Computed values

## 4H-Si (space group P63/mmc)
PBEsol results
B0: 94 GPa
expt.: Si (Fd-3m): bulk modulus 97.6 GPa

## Tb-Pd-Al compound TbPdAl₅ (space group P4/mmm)
PET-OMat-S (machine-learned potential) results
B0: 87 GPa

## MgCrMn₂B₄ (magnesium chromium manganese boride) (space group Pmmm)
SevenNet-l3i5 (machine-learned potential) results
B0: 197 GPa

## Cr4ZnGa (space group P4/nmm)
r²SCAN results
remark: not the ground state; doubtful: the cells may be in different spin or electronic states, so their differences needn't come from the stated change
B0: 139 GPa

## Cs₄RbCuO₂Se (space group P4/mmm)
SevenNet-l3i5 (machine-learned potential) results
B0: 19 GPa

## BaAl₂GeO₆ (space group R3̄)
MACE-MPA-0+D3(BJ) (machine-learned potential) results
B0: 120 GPa

## Ti-Ta-Mo-Co compound TiTaMoCo (space group Imm2)
PET-OMat-S (machine-learned potential) results
B0: 180 GPa

## Li₂CaAg₂P₂ (lithium calcium silver phosphide) (space group R3̄m)
PET-OMAD-S (machine-learned potential) results
B0: 60 GPa

## Au-Ni-In compound Au₃Ni₄In₂ (space group C2/m)
PBEsol results
B0: 168 GPa

## Ca₃Ga₄Si₂ (calcium gallium silicide) (space group C2/m)
PET-MAD-S 1.6 (machine-learned potential) results
B0: 59 GPa

## MnIrCoGe (manganese iridium cobalt germanide) (space group F4̄3m)
HSE12s results
B0: 163 GPa

## ordered Cd₀.₅Mg₀.₅Se₀.₂₅Te₀.₇₅ (space group P3m1)
SevenNet-l3i5 (machine-learned potential) results
B0: 35 GPa